DFT results

| Crystal | Symmetry | System | Functional | Remark | Result |
|---|---|---|---|---|---|
| V4CoRu3 | Im-3m | - | HSEsol | doubtful: the cells may be in different spin or electronic states, so their differences needn't come from the stated change | enthalpy of mixing ΔH_mix from the Pm-3m end members VRu and VCo -78.76 meV/atom |
| (110)-oriented Ta2Ru3IrAl2 surface | P4mm | 8.7 Å thick | HISS | - | calculated band gap 0.00 eV |
| Sc4Ru3Si | P4/mmm | - | HSE06 hybrid DFT | - | density of states within about 0.4 eV of the Fermi energy 0.382 states/eV per atom |
| Nb2WAlC2 | P63mc | neutral point defect V_C (next to 3 Nb and 3 W), 48-atom cell, μi = μi(pure element) | HSE06 hybrid DFT | doubtful: it includes the strain energy of another functional's geometry | E_form 0.48 eV |
| NbIr3 | Pm-3m | Cd substituting for Ir, 1 in 24 | HSE06 hybrid DFT | - | density of states within about 0.4 eV of the Fermi energy 0.306 states/eV per atom |
| InB4P5 | Imm2 | point defect Al_In, 1/5 substitution | DFT (PBEsol) | doubtful: it relaxed to a cell whose proportions differ from the given one's by over 8% | substitutional energy -1.40 eV |
| MgAl2O4 | Cmcm | Rh substituting for Al, 1 in 12 | r2SCAN meta-GGA | - | calculated largest gap near EF 2.763 eV; calculated highest occupied to lowest unoccupied eigenvalue gap 2.763 eV |
| (001)-oriented HfZr2Rh3 surface | Immm | 14.9 Å thick | r2SCAN+SOC | doubtful: it includes the strain energy of another functional's geometry | E_surf 1.61 J/m2 |
| (010)-oriented Sr2PbSnO6 surface | P21/c | 5.9 Å thick | DFT (PBEsol) | - | E_surf 0.95 J/m2 |
| LaPdIn2 | Cmcm | - | mBEEF | - | density of states within about 0.2 eV of the Fermi energy 0.687 states/eV per atom |
| LiMg2Ni3H9 | P-3m1 | - | DFT (PBEsol) | - | formation energy per atom -0.30 eV per atom |
| (001)-oriented vanadium(III) oxyfluoride surface | P41212 | 4.6 Å thick | r2SCAN+D3(BJ)-ATM | doubtful: the gap is so narrow that the bands may be crossed or inverted | calculated band gap 0.13 eV |
| Sr4SnO6 | R-3c | point defect Sb_Sn, 1/4 substitution | r2SCAN+rVV10 | - | calculated largest gap near EF 2.803 eV; calculated highest occupied to lowest unoccupied eigenvalue gap 0.046 eV |
| (001)-oriented K2TlCl3 surface | Immm | 13.3 Å thick | rVV10+SOC | - | ionisation energy 5.05 eV |
| (110)-oriented C1b MnRhSb surface | - | 6.4 Å thick | DFT (PBEsol) | doubtful | electron spin polarization in an energy window around EF -12.13 % |
| CuIn4MnSe8 | R3m | neutral point defect V_In (4-fold site), 28-atom cell, μi = μi(pure element) | SevenNet-0 (machine-learned potential) | - | E_form 1.75 eV |
| (110)-oriented Mg3Zn2In surface | P4/mmm | 9.2 Å thick | r2SCAN meta-GGA | doubtful | density of states within about 0.2 eV of the Fermi energy 0.443 states/eV per atom |
| HfPd5Cu2 | C2/m | neutral Pd vacancy (next to 4 Cu, 2 Hf and 6 Pd), 32-atom cell | r2SCAN+D3(BJ)+SOC | - | density of states within about 0.4 eV of the Fermi energy 0.282 states/eV per atom |
| BaPbSrCaTe4 | P2/m | - | TM | - | average volume per atom 36.5 Å³/atom |
| Cd5HgS4Se2 | P3m1 | point defect Bi_Hg, 1/4 substitution | r2SCAN meta-GGA | - | a-axis lattice constant 4.244 angstrom; cell length c 20.82 angstrom; average of the 4 shortest interatomic distances from the doping site 2.760 angstrom; volume change per atom 1.671 % |
| Zr4Ta2Si5 | C2/m | - | DFT-LDA | doubtful: it includes the strain energy of another functional's geometry | formation energy per atom -0.40 eV per atom |
| magnesium metasilicate post-perovskite | - | - | DFT (PBEsol) | - | a-axis lattice constant 2.693 angstrom; lattice parameter b 9.107 angstrom; cell length c 6.667 angstrom |
| (010)-oriented BaPt2AsSb surface | P21/m | 6.9 Å thick | WC | doubtful: the cell's symmetry or starting geometry may have kept it from a lower structure | workfunction 3.65 eV |
| Li2AgInCl6 | R3 | neutral point defect In_i, 30-atom cell, μi = μi(pure element) | r2SCAN+rVV10 | - | E_form 1.67 eV |
| (010)-oriented ordered In0.8Al0.2P0.2Sb0.8 surface | Imm2 | 11.2 Å thick | HLE17 | - | ionisation energy 5.56 eV |
| In2Ga3AlAs6 | P2 | point defect Sn_Ga (site 1 of 2), 1/6 substitution | PET-OMat-S (machine-learned potential) | - | substitutional energy 0.74 eV |
| YZr2Pt9 | P4/mmm | neutral point defect V_Pt (site 1 of 4), 24-atom cell, μi = μi(pure element) | vdW-DF3-opt1 | doubtful: it includes the strain energy of another functional's geometry | E_form 2.10 eV |
| ZnCdGaNO2 | P21 | - | DFT (PBEsol) | - | formation energy per atom -1.05 eV per atom |
| Al2Ga4N2P3As | P1 | - | HSE06 hybrid DFT | doubtful: it includes the strain energy of another functional's geometry | enthalpy of mixing ΔH_mix from the Cm end members Ga6N2P3As and Al6N2P3As 22.87 meV/atom |
| CdSiSb2 | - | film with its surfaces parallel to the (110) planes, roughly 9 angstroms thick, using the ordered phase's crystallographic axes | HISS | - | conduction band minimum below the vacuum level 4.35 eV |
| HfTa2Nb5N8 | P1 | neutral point defect V_N (site 7 of 8), 32-atom simulation cell | HSE06 hybrid DFT | - | density of states within about 0.4 eV of the Fermi energy 0.290 states/eV per atom |
| Y2ZrN3 | I4/mmm | neutral O interstitial, 30-atom cell | r2SCAN meta-GGA | - | largest displacement magnitude among host-lattice atoms 0.291 angstrom |